First-principles data

Q: What does RPBE on rescaled r2SCAN geometries give for a suspended 2.04 nm diameter [100]-oriented nanowire of MoSi2 (#139) (modeled as a periodic Mo26Si52 cell of 78 atoms) (remark: this method missed its lab check on elements' work functions)?
A: The work function is 4.39 eV.

Task: estimate the PBE0-D3(BJ)/SMD//B3LYP-D4 result for water attack facilitated by H2SO4(aq) on the SiN_x model cluster Si(NH2)3-N(SiH3)2 with rupture of the Si–N bond (3 additional explicit water molecules, 1 M preassociated etchant, associative pathway) (remark: this method missed its lab check; in ωB97M-V/SMD it lies below a neighboring minimum, so is no barrier from that side).
Answer: relative free energy of the second transition structure (H transfer) at 25 °C, with the sum of the isolated reactants set to zero -52.9 kJ/mol

Q: What does PBEsol on HSE06 geometries give for a substitutional Li impurity at the Mg site next to a missing O atom in rock-salt MgO (charge 0, spin 1/2, about C4v symmetry, nucleus: Li with 5 O at 1.98 to 2.16 Å, part of the defect, 4.46 Å from the atom with the most spin)?
A: The contact hyperfine coupling to the lithium-7 nucleus is 7.14 MHz, the axial component b of the ⁷Li hyperfine tensor (A∥ = A_iso + 2b) is 1.72 MHz, the ⁷Li quadrupolar coupling constant CQ is -0.04 MHz and the local spin population from Voronoi analysis is 0.077 electrons.

Task: estimate the HISS result for substitutional nitrogen (N_O) near the interface in an amorphous Al2O3-on-InGaZnO4 stack, both layers amorphous (a-InGaZnO4 side of interface 1, d = 6.5 Å) (remark: one site in one model; includes a wider rearrangement of the stack; a lower state of another sort isn't counted; an unsure charge correction; its depth differs with its charge; the same calculation in HSE06 missed its lab check).
Answer: ε(+7/+5) − E_VBM, a-InGaZnO4 1.72 eV and ε(+5/+3) − E_VBM, a-InGaZnO4 2.29 eV

Task: estimate the DFT-HSE06 result for interstitial O in the HfSiO4/Si(001) interface region (0.5 Å into the Si from interface 2 (lower Si(001) face against HfSiO4), q=+2 bonding 3 Si, q=-2 bonding 2 Si) (remark: one site in one model; its depth differs with its charge; this method missed its lab check).
Answer: a_iso (29Si, atom with the most spin, q = +1) -486.1 MHz

Task: estimate the r2SCAN+rVV10 result for a free-standing graphene sheet with one Si atom on it and a V6 pore (one missing hexagon) whose 6 edge atoms are replaced by O (at the penetration transition state) (remark: bonds of the sheet break open).
Answer: guest–midplane distance 0.01 angstrom, Bader net charge Q_Si 1.04 e, PAW-sphere magnetic moment of Si 0.21 Bohr magnetons, distance d(Si–O) from the guest Si to the sheet's closest O 1.71 angstrom, maximum displacement d_max of any atom in the sheet 0.50 angstrom and sheet distortion energy ΔE_dist 2.79 eV

Task: estimate the DFT-PBEsol result for the band of the bend of IrH bonded to 9 Ir (the lower in wavenumber of 2 such; one mode per cell) at the reacting site after the step Pt(MeCp)Me3 → C9H15Pt* + H* (Pt(MeCp)Me3 dissociates at a C-H bond of the ring's methyl) on Ir(111) with no preadsorbed species (cell covering 1.0 square nanometres) (remark: not checked against measurements; the product may have lower forms).
Answer: per-cell infrared absorption intensity for light polarized normal to the surface 0.0 km/mol

Q: What does r2SCAN+rVV10 give for an MFM capacitor at V = 0 (film: Pca21 Hf0.5Zr0.5O2 (001), both electrodes: TiN (111) with Ti termination) (8 cation planes thick, ordered alloy, rock-salt TiN strained to fit the film, abrupt single-domain model, polarization counted from cubic fluorite, with 1 O removed for each outermost cation at its top interface, at the bottom electrode) (remark: this method missed its lab check; a band edge is near the Fermi level in r2SCAN+rVV10, so carriers may spill into the film; includes any change in the interface's bonding)?
A: The effective screening length is 0.041 angstrom.

Task: estimate the DD-PBE0 result for interstitial hydrogen in amorphous indium tin oxide (In:Sn = 1:1) (remark: a learned potential made the glass; not checked against measurements; in r2SCAN it would probably ionise first at some sites; a larger cell would probably lower r2SCAN's barrier at some sites).
Answer: spread (1σ) over sites in the smallest single-hop diffusion barrier of H among the cations, charge state -1 0.33 eV

Q: What does DFT-r2SCAN give for Ta-substituted beta-Ga2O3 (C2/m, Ga-site fraction 2.5%, dopant concentration 9.5×10²⁰ cm⁻³) (ordered neutral dopant array, site with 6 oxygen neighbours, undoped r2SCAN cell, site symmetry m) (remark: not checked against measurements)?
A: The change in Fermi level penetration into the conduction band caused by the spin–orbit interaction (undoped host, rigid-band model, matched electron concentration) is 0.000 eV.

Q: What does DFT-r2SCAN give for a substitutional Cd impurity at the Ga site next to a missing Ga atom in wurtzite GaN (total magnetic moment 2 μB for q = +2 and 1 μB for q = +1) (remark: the same atoms are lower as another defect; one charge would lose its carrier to a band; such energies were too low in their lab check)?
A: The Eem for electron capture at q = +2 (vertical, if radiative) is 1.95 eV and the vertical photoionisation energy for hole release from charge state +2 is 0.42 eV.

Q: What does r2SCAN+rVV10 give for the etch step (*O)3Si(OH) + HF(g) + NH3(g) → (*O)3SiF + H2O(g) + NH3(g) (HF replacing OH, with NH3 as the proton's relay) on amorphous SiO2 with 1.4 free OH per nm² (at the Si that starts bonded to O at 1.62, O at 1.63, O at 1.65 and O at 1.66 Å, whose 1.62 Å bond breaks, 1.45 nm² cell) (remark: one patch of a glass that a learned potential made; one site of one small amorphous model; the surface is metastable, as it has a lower form)?
A: The outward surface dipole change per cell from before to after the step, with any gas-phase product removed is -0.08 e Å.